Q: What does rev-vdW-DF2 give for ordered Ba$_{0.5}$Sr$_{0.5}$RhO$_3$ (P3m1)?
A: The electronic density of states near the Fermi level (within about 0.2 eV) is 0.579 states/eV per atom.

Task: estimate the AM05 result for K$_2$MgCoH$_6$ (P$\bar{3}$m1) (pressure: 7.5 GPa).
Answer: electronic density of states near the Fermi level (within about 0.2 eV) 0.283 states/eV per atom

Task: estimate the r²SCAN-L result for Zn$_2$InP$_2$ (I4/mmm).
Answer: electronic density of states near the Fermi level (within about 0.2 eV) 0.388 states/eV per atom

Task: estimate the HSE result for MnAl (Pm$\bar{3}$m) (+0.75% [111] uniaxial strain).
Answer: electronic density of states near the Fermi level (within about 0.2 eV) 0.316 states/eV per atom, DOS spin polarization near E$_F$ -34.61 % and largest single-site spin moment (m$_{max}$) 3.463 μ_B
As measured, unstrained MnAl (τ, P4/mmm) has an ordered moment of 1.94 μB (for Mn).

Task: estimate the r²SCAN result for La2FeRhGe4 (Amm2) (+1.5% biaxial strain in the (010) plane) (remark: doubtful: the average over energy may be far from the value at the Fermi level itself, and can even change the other way).
Answer: electronic density of states near the Fermi level (within about 0.2 eV) 0.419 states/eV per atom

Q: What does r²SCAN give for B2 VRu (Pm-3m) (+2.4% uniaxial strain along [111], other dimensions held)?
A: The electronic density of states near the Fermi level (within about 0.2 eV) is 1.629 states/eV per atom, the mean magnitude of the group velocity on the Fermi surface is 3.051 10⁵ m/s, the strain energy E$_s$ is 9.286 meV per atom and the σ (uniaxial, tension positive) is 8.924 GPa.

Task: estimate the HSE result for La$_2$Zn$_5$Al$_3$ (P$\bar{4}$m2) (pressure: 1.5 GPa) (remark: doubtful).
Answer: electronic density of states near the Fermi level (within about 0.2 eV) 0.316 states/eV per atom

Task: estimate the LDA result for MnRhPtNi (Pmmm).
Answer: electronic density of states near the Fermi level (within about 0.2 eV) 1.165 states/eV per atom, mean magnitude of the group velocity on the Fermi surface 2.784 10⁵ m/s, DOS spin polarization near E$_F$ 38.71 % and largest single-site spin moment (m$_{max}$) 3.068 μ_B

Task: estimate the GGA-PBEsol result for ThCr$_2$Ge$_2$ (I4/mmm) (pressure: 7.5 GPa).
Answer: electronic density of states near the Fermi level (within about 0.2 eV) 0.783 states/eV per atom and largest single-site spin moment (m$_{max}$) 2.076 μ_B

Q: What does LDA give for Ti2Mn4Al3 (P-3m1)?
A: The electronic density of states near the Fermi level (within about 0.2 eV) is 0.637 states/eV per atom, the DOS spin polarization near E$_F$ is -80.11 %, the largest single-site spin moment (m$_{max}$) is 1.319 μ_B, the magnetocrystalline anisotropy energy (positive for an easy axis) is 0.026 meV per atom, the uniaxial magnetocrystalline anisotropy constant K$_u$ (positive for easy axis) is 0.323 MJ/m³ and the orbital moment m$_{orb}$ of the most strongly magnetic element is 0.037 μ_B.

Task: estimate the r²SCAN result for ordered Hf$_2$TiSi$_{0.5}$Ge$_{1.5}$ (Amm2) (ε = +2.4% along [100], all other strain components zero).
Answer: electronic density of states near the Fermi level (within about 0.2 eV) 0.769 states/eV per atom, strain energy E$_s$ 7.412 meV per atom and σ (uniaxial, tension positive) 5.351 GPa

Task: estimate the vdW-DF3-opt2 result for cubic LaCuO$_3$ (pressure: 16 GPa).
Answer: electronic density of states near the Fermi level (within about 0.2 eV) 0.209 states/eV per atom

Task: estimate the GGA-PBEsol result for Sn2Pd2Nd (I4/mmm).
Answer: electronic density of states near the Fermi level (within about 0.2 eV) 2.125 states/eV per atom, DOS spin polarization near E$_F$ 69.27 % and largest single-site spin moment (m$_{max}$) 3.179 μ_B

Task: estimate the WC result for MgAuSb (P63mc).
Answer: electronic density of states near the Fermi level (within about 0.2 eV) 0.227 states/eV per atom

Q: What does OFR2 give for LaCoSn$_6$ (P4/mmm) (pressure: 0.5 GPa)?
A: The electronic density of states near the Fermi level (within about 0.2 eV) is 0.802 states/eV per atom.

Q: What does GGA-PBEsol give for LaMo$_2$Si$_2$C (P4/mmm)?
A: The electronic density of states near the Fermi level (within about 0.2 eV) is 0.487 states/eV per atom.

Task: estimate the optPBE-vdW result for Nb$_3$GaN (Cmcm).
Answer: electronic density of states near the Fermi level (within about 0.2 eV) 0.492 states/eV per atom

Q: What does MS-PBEl give for V$_3$Cr$_3$Sb$_2$ (R32)?
A: The electronic density of states near the Fermi level (within about 0.2 eV) is 0.785 states/eV per atom.

Task: estimate the mBEEF result for NbMoNi$_3$Al$_3$ (Pmm2).
Answer: electronic density of states near the Fermi level (within about 0.2 eV) 0.756 states/eV per atom

Task: estimate the r²SCAN result for Hf$_2$Ni$_3$Cu$_3$ (R32).
Answer: electronic density of states near the Fermi level (within about 0.2 eV) 0.427 states/eV per atom

Task: estimate the PBEsol+SOC result for AgCuCoSn (Pmmm) (sheared by +3% between the [010] and [100] axes).
Answer: electronic density of states near the Fermi level (within about 0.2 eV) 0.643 states/eV per atom, mean magnitude of the group velocity on the Fermi surface 3.617 10⁵ m/s, strain energy E$_s$ 3.736 meV per atom and σ$_{shear}$ 2.776 GPa

Task: estimate the OFR2 result for Sc5SeS4 (Immm).
Answer: electronic density of states near the Fermi level (within about 0.2 eV) 0.545 states/eV per atom

Q: What does r²SCAN give for AgAl7 (Fm-3m)?
A: The electronic density of states near the Fermi level (within about 0.2 eV) is 0.276 states/eV per atom.

Q: What does rSCAN give for Mn$_2$AlGaN (P4/mmm) (with the lattice vectors of Mn$_2$RuGaN)?
A: The electronic density of states near the Fermi level (within about 0.2 eV) is 0.521 states/eV per atom, the DOS spin polarization near E$_F$ is -9.53 % and the largest single-site spin moment (m$_{max}$) is 2.674 μ_B.